Calculated properties

crystal	symmetry	system	method	remark	result
gas-phase abstraction Ru(dmbd)(CO)3 + NH2 → Ru(CH3C(CH2)C(CH2)CH2)(CO)3 + NH3	-	dmbd: 2,3-dimethylbutadiene	ωB97X-D3(BJ)	-	d(C-H) for the reacting bond of reactant 1 1.10 angstrom; MBO(C–H) for the reacting bond in the first reactant 0.96; Hirshfeld partial charge on the Ru atom of the first reactant 0.29 e; Hirshfeld charge q(C) at the first reactant's reaction site -0.11 e
T-phase (P42/nmc) Hf0.5Zr0.5O2 (110) film with 6 layers of metal ions and vacuum on both sides	-	indexed on a 3.6 × 3.6 × 5.2 Å cell, Hf and Zr in alternate planes, in-plane lattice relaxed, with areas as cut, bare	r²SCAN+rVV10	this method missed its lab check	expansion (+) or contraction (−) of the 1–2 cation layer spacing relative to bulk (numbering starts at the outermost layer, both faces averaged) 3.4 %; expansion (+) or contraction (−) of the 2–3 cation layer spacing relative to bulk (numbering starts at the outermost layer, both faces averaged) 1.6 %; expansion (+) or contraction (−) of the 3–4 cation layer spacing relative to bulk (numbering starts at the outermost layer, both faces averaged) 1.2 %
m-hafnium(IV) oxide	-	iron interstitial, ground-state configuration along the migration path	r2SCAN	a rival form or path lies close; the supercell may bias an open shell's anisotropy; not checked against measurements	algebraically smallest eigenvalue of Pij, the elastic dipole tensor, in the +3 charge state with EF at the valence-band edge (positive if the crystal expands) 2.9 eV; intermediate principal double-force moment of the defect (elastic dipole, positive = expansive), charge +3, Fermi level at the top of the valence band 9.3 eV; maximum principal elastic dipole, charge +3, EF − E_VBM = 0 (positive for expansion) 17.7 eV
monoclinic zirconium(IV) oxide	-	substitutional germanium on the zirconium site, N↑ − N↓ equivalent to 1 μB at q = +1 and 0 μB at q = 0	HISS	-	generalised configuration coordinate offset ΔQ between the +1 and 0 charge states 2.58 amu^½ Å; maximum atomic displacement between charge states +1 and 0 0.14 angstrom
amorphous InGaZnO4 (cooled at 270 K/ps)	-	Zn atom (bonded to 4 O; 3.46 Å from the defect) at an O vacancy (charge 0; the missing O was bonded to 1 In and 2 Zn; nearest metals Zn at 1.4 Å, In at 1.7 Å, Zn at 1.8 Å, In at 3.2 Å and Zn at 3.5 Å)	r2SCAN	not checked against measurements; a learned potential made the glass; the structure isn't a minimum in HSE06; with the core hole its sign may differ	initial-state Zn 1s binding energy relative to the average for zinc in the defect-free film -0.10 eV; defect-induced initial-state shift in the Zn 1s binding energy of the same atom -0.01 eV
beta-gallium sesquioxide	-	carbon interstitial, N↑ − N↓ equivalent to 1 μB at q = +3 and 0 μB at q = +2, higher-lying local minimum at q = +2	DD-r²SCAN	one charge is never the lowest (negative U)	trap level Et − Ev (3+/2+) 3.03 eV; trap depth Ec − Et (3+/2+) 2.52 eV
N in place of O at the 180° domain wall on (100) in polar orthorhombic (Pca21) ZrO2	-	with the tetragonal pattern reversed and the polar layers in register, charge -1, defect at (0.25, 0.25, 0.25) of the non-polar parent's cell, 4-fold O site, one defect per 51 Å² of wall, wall moving with oxygen crossing the cation plane	HSE06 on r²SCAN+rVV10 geometries	not checked against measurements	domain-wall propagation barrier in the absence of the defect, at equal wall area 0.079 eV
isolated neutral Re–Pt atom pair	-	collision: head-on, energy: CM frame, electronic state: lowest found	scalar-relativistic r²SCAN	not checked against measurements	distance of closest approach r0 at E = 1000 eV 0.772 angstrom; distance of closest approach r0 at E = 3000 eV 0.586 angstrom
isolated neutral O–Y atom pair	-	lowest potential curve found, separated-atom asymptote set to zero	scalar-relativistic PBE0	not checked against measurements	interaction energy ΔE_int at 0.45 Å 882.7 eV; interaction energy ΔE_int at 0.5 Å 657.3 eV; interaction energy ΔE_int at 0.6 Å 380.3 eV; interaction energy ΔE_int at 0.7 Å 220.1 eV; interaction energy ΔE_int at 0.8 Å 125.2 eV; interaction energy ΔE_int at 0.9 Å 70.00 eV
hydroxylated α-Al2O3(0001), with 15.3 bridging OH per nm²	-	band of the O-H stretch of OH bonded to two Al (5 modes per cell) at the reacting site after the step O-H* + HfI4 → O-HfI3* + HI, 1.4 nm² cell	PBEsol	not checked against measurements; the product may have lower forms; rough, from few k-points	infrared band strength per cell, summed over the two in-plane axes 720 km/mol
Zn2SiO4 (amorphous)	-	reaction Si-O + HF → Si-F + H-O of one molecule with one Si-O bond, at one 1.6 Å bond picked for a low transition state, with the attacked Si bonded to 4 O, and the leaving O to 1 Si and 1 Zn at an angle of 109° to the bond, in the product	r²SCAN+rVV10	a learned potential made the glass; other bonds change too	QTAIM charge of the attacked Si center 3.25 e; Bader charge on the leaving O atom -1.29 e; AIM charge on the fluorine atom from the reactant molecule -0.87 e; Bader charge of the transferred hydrogen 0.64 e
bare Co(0001)	-	reaction CoCp2 → Co(C5H5)* + C5H5* (CoCp2 = bis(cyclopentadienyl)cobalt) at a full inhibitor layer of aniline (bound by aniline → C6H6N* + ½ H2; 2.0 per nm²), 1.47 nm² cell	rev-vdW-DF2//r²SCAN+rVV10	not checked against measurements; a surface atom is drawn up, over an unknown barrier; from a constrained structure, not a true saddle; its electronic state is in doubt; the true top may be higher	reaction barrier from the adsorbed state 3.17 eV
amorphous Si3N4 with 4.3 NH2 and 4.3 NH per nm²	-	reaction NH2* + aniline → NHPh* + NH3, 1.16 nm² cell, gas at 10 Pa	transition-state theory on HSE06-D3(BJ)//r²SCAN+rVV10	r2SCAN+rVV10 missed its lab check on sticking probabilities; its edge-sharing tetrahedra may be unusually reactive; one patch of a glass that a learned potential made; the adsorbed and transition states count from slightly different forms of the surface; the slab has a lower form; with estimated vibrations	Arrhenius activation energy of the reaction from the adsorbed state at 250 °C 1.77 eV; log10 k_fwd (k_fwd in s⁻¹, adsorbed reactant) at 250 °C -5.5
antisite Si (Ir site, 0.8 Å deep) in Si-terminated IrSi(011)	-	axis convention b < a < c	r²SCAN+rVV10 on rescaled rev-vdW-DF2 geometries	the same calculation in rev-vdW-DF2 missed its lab check on pure metals; metastable, as the impurity lies lower away from the site	substitutional formation energy E_form (Si supplied by solid silicon, Ir removed to solid iridium) 1.03 eV
S adatom on freestanding monolayer 2H-WS2 under 4% biaxial tensile strain	-	-	rev-vdW-DF2	-	thermodynamically stable charge state with the Fermi level at mid-gap 0.00 e
Cu	Fm-3m	Ni migration by the vacancy mechanism, path: the lowest for long-range travel, on Cu's site, paired with a vacancy of Cu	RPBE	a rival form or path lies close; the same calculation in PBEsol missed its lab check	lowest principal component of the activation elastic dipole tensor, transition state minus the orientation average of the ground state (positive if the crystal expands) -0.7 eV; ΔP2 (ΔP1 ≤ ΔP2 ≤ ΔP3), principal values of the saddle-point elastic dipole minus the orientation-averaged ground-state dipole, positive = expansive -0.3 eV; largest eigenvalue of ΔPij = Pij(saddle) − ⟨Pij(ground state)⟩ averaged over orientations (positive for lattice expansion) 5.4 eV
tetragonal LiBi	P4/mmm	geometry optimized at the r²SCAN level	HSE06 + Boltzmann transport with a constant mean free path	the same calculation in r2SCAN missed its lab check; so anisotropic that a polycrystal's value can lie far from the mean	apparent carrier conc. n_Hall at 295 K (from magnitude of avg. RH) 7.31 ×10²² cm⁻³; μH(295 K) per nm of mean free path 0.836 cm²/(V s)
a free-standing (101) film of 6 cation layers cut from rutile (P42/mnm) SnO2	-	with 1 × (O added as a peroxide) on each face per 27 Å² cell	r²SCAN+rVV10	not checked against measurements	expansion (+) or contraction (−) of the 1–2 cation layer spacing relative to bulk (numbering starts at the outermost layer, both faces averaged) -0.9 %; expansion (+) or contraction (−) of the 2–3 cation layer spacing relative to bulk (numbering starts at the outermost layer, both faces averaged) 0.3 %; expansion (+) or contraction (−) of the 3–4 cation layer spacing relative to bulk (numbering starts at the outermost layer, both faces averaged) -0.1 %
wurtzite ZnO with Be on 8.33% of the cation sites	-	(0001) film at +2% biaxial strain, one quasi-random Zn44Be4O48 cell	r2SCAN	not checked against measurements	thickness-mode electromechanical coupling coefficient kt² 11.9 %
the gas-phase ligand exchange Al(CH3)2Cl + SiCl4 → Al(CH3)Cl2 + SiCl3CH3	-	-	ωB97M-V//ωB97X-D3(BJ)	-	κ_Eckart (highest TS, 100 °C) 1; κ_Eckart (highest TS, 200 °C) 1; κ_Eckart (highest TS, 300 °C) 1; κ_Eckart (highest TS, 400 °C) 1
gaseous CCl2I⁺	-	singlet, cation of: dichloroiodomethyl radical	ωB97X-D3(BJ)	-	Hirshfeld partial charge on carbon 0.08 e; net charge on each Cl atom from Hirshfeld population analysis 0.25 e; Hirshfeld partial charge on iodine 0.41 e
dehydrated a-SiO2 surface carrying free OH groups (1.4 per nm²) alongside strained, exposed Si atoms	-	surface Si atom (bonded to H and 3 O; 1.3 Å below the adsorbate-free surface's top heavy atom) beside reacted SiHCl3 (split into Cl3Si (on O) and H (on Si)), adsorbate coverage of 0.69 per nm²	r²SCAN ΔSCF on r²SCAN+rVV10 geometries	its lab check passed, but had no case like this; one small patch, and a learned potential made the glass; the surface is metastable, as it has a lower form; other products may be lower	Si 2p3/2 core-electron binding energy (CEBE) from the adsorbate-free substrate's vacuum level on a scale anchored to one measured line 108.31 eV; Si 2p3/2 chemical shift referenced to the substrate's own Si 2p3/2 line -0.50 eV; Si 2p3/2 BE shift from the substrate line (initial-state part only) -0.59 eV; final-state (screening) contribution to the Si 2p3/2 binding energy shift from the substrate line 0.09 eV
zincblende Al0.67Sc0.33N with 12.5% B cation substitution	-	no applied stress, one SQS realization with cell contents Al26Sc16B6N48	HSE06 on r²SCAN+rVV10 geometries	this method missed its lab check	computed energy band gap (counting any defect levels) 2.91 eV
cubic TiN (titanium(III) nitride)	Fm-3m	substitutional silicon on the nitrogen site, chemical potentials bounded by the elemental phases or spontaneous vacancy formation, competing compounds not considered	r2SCAN	not checked against measurements	heat of solution of bulk silicon at the Ti-rich limit 4.07 eV; heat of solution of bulk silicon at the N-rich limit 6.29 eV
clean (110) surface of molybdenum	-	reaction iPrOH → OiPr* + H* (by O-H scission; iPrOH = isopropanol), supercell area of 1.12 nm²	optB88-vdW//r²SCAN+rVV10	r2SCAN+rVV10 missed its lab check on barriers	reaction barrier from the adsorbed state 0.31 eV; apparent barrier (transition state vs. separated reactants) -0.77 eV
bilayer H-MoTe2 at 0° twist with one layer sliding from the AbA BcB to the AbA CaC configuration	-	at 4 GPa vertical pressure, sites listed from the bottom up, capitals for anions	LDA	the same calculation in r2SCAN+rVV10 missed its lab check	shear domain wall width (Frenkel-Kontorova model) 1.91 nm
aqueous Si–O bond cleavage by H2O, assisted by H2SO4, in the low-k organosilicate model cluster Si(CH3)(OH)2-OSiH3	-	associative mechanism, 3 additional explicit waters, preformed etchant complex at 1 mol/L	LC-ωPBE-D3(BJ)/SMD//B3LYP-D4	this method missed its lab check; the change with temperature is unreliable	log10(k_Eyring/s⁻¹) per bond at 80 °C with 1 mol/L pre-associated etchant -0.4; log10(k_Eyring/s⁻¹) per bond at 160 °C with 1 mol/L pre-associated etchant 0.3
thermal Al3Ta ALD with the tantalum precursor Ta((CH3)3CN)(N(CH3)2)3 pulsed before the co-reactant Al(C2H5)3 on aluminum-terminated Al3Ta(110)	-	doses: 10 Pa for 2 s then 100 Pa for 10 s, with 5 s purges	a mean-field microkinetic model on r²SCAN+rVV10//rev-vdW-DF2 (worse than guessing on published processes)	this model missed its lab check; growth from the precursor alone may be false; the model has no sink for the precursor's carbon, so any that stays limits growth; the cycles deposit an excess of the co-reactant's metal, with solid AlN favoured; the co-reactant alone keeps depositing its own metal	net number of Al atoms deposited per unit area per cycle at 300 °C 2.3 atoms/nm²; net number of Ta atoms deposited per unit area per cycle at 300 °C 0.034 atoms/nm²
orthorhombic TaNiGe	Pnma	r²SCAN geometry, b < a < c setting	r2SCAN	-	areal ballistic conductance for transport normal to the (001) plane 0.333 ×10¹⁵ S/m²; areal ballistic conductance for transport normal to the (100) plane 0.481 ×10¹⁵ S/m²; areal ballistic conductance for transport normal to the (010) plane 0.357 ×10¹⁵ S/m²; areal ballistic conductance for transport normal to the (110) plane 0.365 ×10¹⁵ S/m²; areal ballistic conductance for transport normal to the (101) plane 0.431 ×10¹⁵ S/m²; areal ballistic conductance for transport normal to the (011) plane 0.352 ×10¹⁵ S/m²
otherwise bare Al0.25Ga0.75N(10-10)	-	reaction CH3* + H* → CH4(g) (recombinative desorption) at two bonded surface atoms (Ga-CH3 and N-H), surface supercell of 1.29 nm²	r²SCAN+rVV10	this method missed its lab check on barriers; one random arrangement of the alloy	reaction barrier 2.40 eV; ΔE‡_rev (adsorbed products) 0.98 eV
gas-phase electron–NbOF3 collision process yielding the NbOF2⁺ fragment ion, a neutral F atom and 2 free electrons	-	-	r²SCAN-D4//ωB97X-D3(BJ)	not checked against measurements	minimum energy thermochemically required for the reaction at 0 K 15.03 eV
aqueous oxidation of the Si-Si bond of Si(SiH3)(NH2)(OH)-SiH3 (a cluster model of silicon with nitrogen) by peracetic acid	-	with 3 extra water molecules treated explicitly, 1 mol L⁻¹ etchant, oxidation via a multistep mechanism	ωB97M-V/SMD//B3LYP-D4	this method missed its lab check	ΔG‡ component at 25 °C from the electronic energy in vacuum 6.7 kJ/mol; continuum solvation contribution to the Gibbs energy of activation at 25 °C -29.6 kJ/mol; ΔZPE term of the free-energy barrier ΔG‡ at 25 °C 11.4 kJ/mol; thermal correction to ΔH‡ at 25 °C (ZPE not included) -0.5 kJ/mol; −TΔS‡ at 25 °C 54.2 kJ/mol